DFT results

Q: What does r2SCAN with HSE06 band edges give for interstitial H in MgZnO2 [Pmc21] (an ordered alloy, with the pure elements as reservoirs) (remark: a lower state may be missing; not checked against measurements)?
A: The midgap formation energy is -0.15 eV and the thermodynamically stable charge state at EF = E_VBM + Eg/2 is 1 e.

Q: What does rev-vdW-DF2 with HSE06 band edges give for Co(Cd) in Mg3CdTe4 [P-43m, no. 215] (atomically ordered alloy, each species in equilibrium with its pure elemental phase) (remark: not checked against measurements)?
A: The midgap formation energy is 1.75 eV and the thermodynamically stable charge state at EF = E_VBM + Eg/2 is 0.00 e.

Task: estimate the r2SCAN+rVV10 with HSE06 band edges result for Sn(Pb) in rock-salt PbSe [Fm-3m, no. 225] (μi = μi(pure element) for every species) (remark: not checked against measurements).
Answer: midgap formation energy 0.50 eV and thermodynamically stable charge state at EF = E_VBM + Eg/2 0.00 e

Task: estimate the r2SCAN with HSE06 band edges result for Mo(C) in Si2CN4 [Aea2, no. 41] (μi = μi(pure element) for every species) (remark: not converged with the cell's size; not checked against measurements).
Answer: midgap formation energy 3.19 eV and thermodynamically stable charge state at EF = E_VBM + Eg/2 0.00 e

Task: estimate the r2SCAN with HSE06 band edges result for vanadium substituting for Al in Ga3AlP4 [P-43m, no. 215] (atomically ordered alloy, each species in equilibrium with its pure elemental phase) (remark: not checked against measurements).
Answer: midgap formation energy 1.13 eV and thermodynamically stable charge state at EF = E_VBM + Eg/2 0.00 e

Q: What does HSE06 give for C(i) in Zn4SeS3 [P-43m, no. 215] (atomically ordered alloy, each species in equilibrium with its pure elemental phase) (remark: a lower state may be missing; not checked against measurements)?
A: The midgap formation energy is 5.34 eV, the thermodynamically stable charge state at EF = E_VBM + Eg/2 is 0.00 e, the formation energy in the +3 charge state with the Fermi level at the valence band maximum is 3.41 eV, the formation energy in the +2 charge state with the Fermi level at the valence band maximum is 3.70 eV, the formation energy in the +1 charge state with the Fermi level at the valence band maximum is 4.16 eV and the formation energy in the 0 charge state with the Fermi level at the valence band maximum is 5.34 eV.

Task: estimate the r2SCAN+rVV10 with HSE06 band edges result for Ca(Al) in Al2SbAs [P-4m2, no. 115] (atomically ordered alloy, each species in equilibrium with its pure elemental phase) (remark: not checked against measurements).
Answer: midgap formation energy 0.12 eV and thermodynamically stable charge state at EF = E_VBM + Eg/2 -1 e

Task: estimate the r2SCAN with HSE06 band edges result for Pt(i) in Aurivillius-phase SrBi2Ta2O9 [Cmc21, no. 36] (μi = μi(pure element) for every species) (remark: a lower state may be missing; not checked against measurements).
Answer: midgap formation energy 1.63 eV and thermodynamically stable charge state at EF = E_VBM + Eg/2 2 e